Simulation summary

Task: estimate the optB88-vdW result for a neutral Sn-on-Ge antisite ($\mathrm{Sn_{Ge}}$) in GeSi$_{5}$Sn$_{2}$ (No. 111) (32-atom supercell, referenced to the pure elements) (remark: doubtful: it includes the strain energy of another functional's geometry).
Answer: formation energy 0.34 eV

Q: What does MACE-MPA-0 (machine-learned potential) give for a neutral Te vacancy in LiGaTe2 (P-4m2) (32-atom cell, from the pure elements)?
A: The formation energy is 2.26 eV.

Task: estimate the r2SCAN result for a neutral vacant O site ($\mathrm{Va_{O}}$) (site 2 of 2) in anhydrite (CaO$_{4}$S) (No. 63) (36-atom supercell, referenced to the pure elements) (remark: doubtful: it includes the strain energy of another functional's geometry).
Answer: formation energy 3.30 eV

Task: estimate the PET-OMat-S (machine-learned potential) result for a neutral Ge-on-Sn antisite ($\mathrm{Ge_{Sn}}$) in GeSe$_{4}$Sn (No. 10) (24-atom supercell under +1.5% (100) biaxial strain ({0001} of the parent hexagonal lattice), pure-element chemical potentials) (remark: doubtful: it includes the strain energy of another functional's geometry).
Answer: formation energy 0.54 eV

Task: estimate the RPBE result for a neutral W vacancy in tetragonal WSi2 (I4/mmm) (27-atom cell, W-rich) (remark: doubtful: it includes the strain energy of another functional's geometry).
Answer: formation energy 2.97 eV

Task: estimate the r2SCAN result for a neutral O interstitial in InGa2Al3As6 (P1) (24-atom cell, from the pure elements) (remark: doubtful: it includes the strain energy of another functional's geometry).
Answer: formation energy -1.86 eV

Q: What does vdW-DF-cx give for a neutral Li interstitial in hexagonal diamond Si (P63/mmc) (48-atom cell, from the pure elements) (remark: doubtful: it includes the strain energy of another functional's geometry)?
A: The formation energy is 0.35 eV.

Q: What does PET-OMat-S+D3(BJ) (machine-learned potential) give for the neutral H interstitial ($\mathrm{H_{i}}$) in Al$_{4}$GaInN$_{6}$ (No. 8) (36-atom supercell, referenced to the pure elements)?
A: The formation energy is 1.16 eV.

Q: What does PET-OMat-S (machine-learned potential) give for the neutral Li interstitial ($\mathrm{Li_{i}}$) in InN$_{4}$Sc$_{3}$ (No. 47) (32-atom supercell, referenced to the pure elements)?
A: The formation energy is 2.26 eV.

Task: estimate the MACE-MPA-0 (machine-learned potential) result for a neutral Al-on-Ga antisite in InGaAl2N4 (Pm) (32-atom cell, from the pure elements).
Answer: formation energy -1.87 eV

Q: What does MACE-MPA-0+D3(BJ) (machine-learned potential) give for the neutral O interstitial ($\mathrm{O_{i}}$) in In$_{2}$N$_{5}$Sc$_{3}$ (No. 12) (30-atom supercell, referenced to the pure elements)?
A: The formation energy is 1.01 eV.

Q: What does r2SCAN+D3(BJ) give for a neutral vacant Sb site ($\mathrm{Va_{Sb}}$) (site 2 of 3) in BiSb$_{3}$SeTe$_{5}$ (No. 8) (30-atom supercell, referenced to the pure elements) (remark: doubtful: it includes the strain energy of another functional's geometry)?
A: The formation energy is 1.94 eV.

Q: What does PBEsol give for a neutral vacant C site ($\mathrm{Va_{C}}$) in Al$_{4}$C$_{4}$Th (No. 87) (27-atom supercell, referenced to the pure elements)?
A: The formation energy is 1.00 eV.

Q: What does vdW-DF-cx give for a neutral vacant O site ($\mathrm{Va_{O}}$) (next to 2 Cu) in Ba$_{2}$CuO$_{3}$ (No. 71) (30-atom supercell, referenced to the pure elements) (remark: doubtful: it includes the strain energy of another functional's geometry)?
A: The formation energy is 2.51 eV.

Task: estimate the PBE result for a neutral vacant Li site ($\mathrm{Va_{Li}}$) in a sheet of HLiO (24-atom supercell, referenced to the pure elements).
Answer: formation energy 4.86 eV

Q: What does SevenNet-l3i5 (machine-learned potential) give for a neutral Cu vacancy in BaCuP (P63/mmc) (24-atom cell, from the pure elements)?
A: The formation energy is 0.44 eV.